| Formula | Symmetry | Theory | Remark | Result |
|---|---|---|---|---|
| CrB-type YSi | Cmcm | DFT (PBEsol) | without LO-TO splitting | highest Γ-point phonon frequency 348 1/cm |
| Al₃B₂Sb₅ | Imm2 | DFT-LDA | doubtful: it includes the strain energy of another functional's geometry | E_form 0.2 eV per atom |
| V₅Ni intermetallic | Cmmm | DFT (PBEsol) | - | volume per atom 12 Å^3/atom |
| AgGa2AsTe2 | I-4m2 | r2SCAN+SOC | - | volume per atom 28 Å^3/atom |